DFT results

r2SCAN predicts that a sheet of Sn2S3Se in Cm, #8 (thickness of 2 layers) has an orientationally averaged effective hole mass (harmonic average) of 0.470 m_e.

r²SCAN+SOC gives RbSnCl2I in P-1 (remark: doubtful) an orientationally averaged effective hole mass (harmonic average) of 0.555 m_e.

LDA predicts that Li2Ba2PSb in P-6m2, #187 has an orientationally averaged effective hole mass (harmonic average) of 0.288 m_e.

r2SCAN predicts that SnGe3S2Se2 in R3m, #160 (remark: doubtful: the gap is so narrow that the bands may be inverted) has an orientationally averaged effective hole mass (harmonic average) of 0.338 m_e.

OFR2 predicts that CaSn2Te3 in P-3m1, #164 has an orientationally averaged effective hole mass (harmonic average) of 0.142 m_e.

LDA gives K5AuCl4 in C2/m, #12 an orientationally averaged effective hole mass (harmonic average) of 2.073 m_e.

PBEsol+D3(BJ) gives AlGa3Se6 in Cm, #8 an orientationally averaged effective hole mass (harmonic average) of 0.490 m_e.

PBEsol+D3(BJ) predicts that Cs2SrSn2Se4 in C2/m, #12 (remark: doubtful) has an orientationally averaged effective hole mass (harmonic average) of 0.581 m_e.

vdW-DF2 gives V2Se3SH2 in Pm, #6 an orientationally averaged effective hole mass (harmonic average) of 1.586 m_e, a median photon energy of the optical transitions of 2.878 eV and a mixing enthalpy with respect to R3m VSe2H and R3m VS2H of -0.917 meV per atom.

r2SCAN gives Al3Ga3N2P3As in Cm, #8 an orientationally averaged effective hole mass (harmonic average) of 0.314 m_e and a mixing enthalpy with respect to Cm Ga6N2P3As and Cm Al6N2P3As of 8.710 meV per atom.

HSE06 predicts that Ca2AlGaAs2O2 in Cm has an orientationally averaged effective hole mass (harmonic average) of 0.274 m_e and a mixing enthalpy with respect to P63mc CaAlAsO and P63mc CaGaAsO of 0.892 meV per atom.

PBEsol+D3(BJ) predicts that AlGa3Ge4Se4 in Pm, #6 has an orientationally averaged effective hole mass (harmonic average) of 0.148 m_e.

MS1 predicts that Li2AlGaTe2Se2 in P1, #1 has an orientationally averaged effective hole mass (harmonic average) of 0.461 m_e.

r²SCAN+D3(BJ)-ATM+SOC gives Cs5HF4 in I4/m, #87 (remark: doubtful) an orientationally averaged effective hole mass (harmonic average) of 1.831 m_e.

LDA predicts that Rb2SiH5F in I4mm has an orientationally averaged effective hole mass (harmonic average) of 1.396 m_e.

LDA gives SrYLuF8 in C2, #5 (remark: doubtful) an orientationally averaged effective hole mass (harmonic average) of 4.130 m_e.

mBEEF predicts that LiSr4TaNb2O12 in I4/mmm (remark: doubtful) has an orientationally averaged effective hole mass (harmonic average) of 1.365 m_e.

HSE06 gives Sr3CaO4 in Pm-3m, #221 an orientationally averaged effective hole mass (harmonic average) of 0.875 m_e, a Hill-averaged shear modulus GH of 63.46 GPa, a Hill-averaged Young's modulus of 156.3 GPa, a C11 of 186.2 GPa, a C12 of 52.56 GPa and a C44 of 61.31 GPa.

PBEsol predicts that Y4N2STe2 in C2/m, #12 has an orientationally averaged effective hole mass (harmonic average) of 0.323 m_e, a Hill-averaged shear modulus GH of 33.32 GPa, a Hill-averaged Young's modulus of 85.42 GPa, a VRH Poisson's ratio of 0.282 and a polycrystalline longitudinal sound velocity of 4.548 km/s.

r²SCAN+rVV10 gives Ba2PbSrO4 in Cmmm (remark: doubtful) an orientationally averaged effective hole mass (harmonic average) of 0.836 m_e.

r2SCAN predicts that Ga6P5Sb in Cm, #8 has an orientationally averaged effective hole mass (harmonic average) of 0.208 m_e.

vdW-DF3-opt2 gives MgCdSn2O6 in R3, #146 an orientationally averaged effective hole mass (harmonic average) of 2.226 m_e and a mixing enthalpy with respect to R-3 CdSnO3 and R-3 MgSnO3 of 5.899 meV per atom.

r2SCAN predicts that Sr5Nb3VO15 in P3m1, #156 (remark: doubtful) has an orientationally averaged effective hole mass (harmonic average) of 1.412 m_e.

TM gives SrAs2Se2S2 in P1 (remark: doubtful) an orientationally averaged effective hole mass (harmonic average) of 1.004 m_e.